According to rev-vdW-DF2, a two-dimensional crystal of SnBiSbSe4 (R3m) (1L nanosheet) (remark: doubtful) has a conduction band minimum below the vacuum level of 5.19 eV.
At the SevenNet-l3i5 (machine-learned potential) level, Pb2AlGa3O8 (P1) shows a polycrystalline shear modulus in the Voigt-Reuss-Hill approximation of 30.78 GPa, an E_Hill of 78.39 GPa, an ω_max(Γ) of the simulation cell of 784.8 cm⁻¹, an excess enthalpy over a mechanical mixture of Ama2 PbGa2O4 and Ama2 PbAl2O4 of 3.761 meV per atom, a ν_VRH of 0.273 and a polycrystalline longitudinal sound velocity of 4.075 km/s.
At the r²SCAN level, a (010)-oriented Al2Se3 surface (Cc) (6.7-Å-thick slab) shows a conduction band minimum below the vacuum level of 3.60 eV.
According to r2SCAN+D3(BJ), the (001) surface plane of insoluble anhydrite (CaSO4) (3.5-Å-thick slab) (remark: doubtful: it includes the strain energy of another functional's geometry) has a γ_surf of 0.58 J/m2.
According to PBEsol+D3(BJ), Cd3F2Cl4 (I4/mmm) has an effective mass of electrons of 0.31 m0.
According to PBE+D3(BJ), Zr2N2ClBr (R3m) has an effective mass of electrons of 0.85 m0.
At the r2SCAN+D3(BJ)-ATM level, Sc3In3Ga2BAl3N12 (P3) shows an orientationally averaged effective hole mass (harmonic average) of 0.803 m0 and an excess enthalpy over a mechanical mixture of P31m Sc3Ga5BAl3N12 and P31m Sc3In5BAl3N12 of 8.919 meV per atom.
At the PBE level, a (100)-oriented MgCd4S4Te surface (I-4m2) (6.4-Å-thick slab) shows a mean nearest-neighbour distance of 2.527 Å, an extent of the slab's atomic coordinates along the surface normal of 5.085 Å and a minimum nearest-neighbour distance of 2.409 Å.
At the PBE level, a (100)-oriented Zr2N surface (P42/mnm) (10.7-Å-thick slab) shows a density of states within about 0.2 eV of the Fermi energy of 0.886 states/eV per atom.
According to PBE, a (110)-oriented GeAlAsSe surface (P4/mmm) (16.4-Å-thick slab) (remark: doubtful) has a γ_surf of 0.20 J/m2.
According to SevenNet-l3i5 (machine-learned potential), a (100)-oriented In2AlAs3 surface (I-4m2) (4.2-Å-thick slab) has a γ_surf of 0.43 J/m2.
According to PBE, a barium dopant on a cesium site in CsKF2 (P4/mmm) (site fraction 1/8) has a cell parameter a of 4.157 Å, a lattice constant c of 5.847 Å, an average nearest-neighbor distance at the 6-coordinate dopant site of 2.649 Å and a relative change in volume per atom of 1.513 %.
At the PBE+D3(BJ) level, Hf3SnSe8 (P-3m1) shows an elastic constant C33 of 38.36 GPa, an elastic constant C44 of 10.68 GPa and an excess enthalpy over a mechanical mixture of P-3m1 SnSe2 and P-3m1 HfSe2 of 42.68 meV per atom.
At the PBEsol level, TiVGe4 (F222) shows a cell volume per atom of 14.8 Å³/atom.
According to GFN1-xTB (tight binding), the neutral titanium vacancy (next to 6 S) in a sheet of Ti3S5Se (27 atoms/cell) (remark: doubtful: the average over energy may be far from the value at the Fermi level itself, and can even change the other way) has a density of states within about 0.4 eV of the Fermi energy of 0.387 states/eV per atom.
According to GLLB-SC, a (110)-oriented fluorite CdF2 surface (Fm-3m) (7.5-Å-thick slab) has a calculated electronic band gap of 6.46 eV. As measured, bulk CdF2 (Fm-3m) has a band gap of 8.0 eV (approximate value).
According to PBE, a (11-20)-oriented ScAlN2 surface (P3m1) (8.3-Å-thick slab) has a mean nearest-neighbour distance of 1.913 Å, an extent of the slab's atomic coordinates along the surface normal of 6.928 Å and a minimum nearest-neighbour distance of 1.818 Å.
At the PBE+D3 level, a neutral Te-on-Ge antisite in GaGeTe (R-3m) (24-atom cell, from the pure elements) (remark: doubtful: it includes the strain energy of another functional's geometry) shows a formation energy of 1.39 eV.
At the r2SCAN+rVV10 level, a neutral copper-on-indium antisite defect in Cu2InGaO4 (P-6m2) (48-atom cell, μ_i = μ_i(pure element)) (remark: doubtful: it includes the strain energy of another functional's geometry) shows a formation energy of 2.91 eV.
At the PBE level, a (110)-oriented TiNbCN surface (P4/mmm) (6.6-Å-thick slab) shows a γ_surf of 1.32 J/m2.
According to LDA, a (11-20) film of CsRbI2 (about 11 Å thick ({110} on the underlying cubic axes), with K for the outermost Rb) has an ionization potential of 5.48 eV.
According to PBE, a bismuth dopant on a tin site in SnGe2Te3 (Cm) (site fraction 1/4) has a substitution energy of 0.74 eV.
At the SevenNet-0 (machine-learned potential) level, Ti5NbRu6 (I4/mmm) shows an elastic constant C44 of 39.63 GPa and a ν_VRH of 0.404.
At the PBEsol level, Si substituting for N in GaAl3N4 (P-43m) (1 in 16) shows a cell parameter a of 4.483 Å, an average nearest-neighbor distance at the 4-coordinate dopant site of 2.263 Å and a relative change in volume per atom of 5.278 %.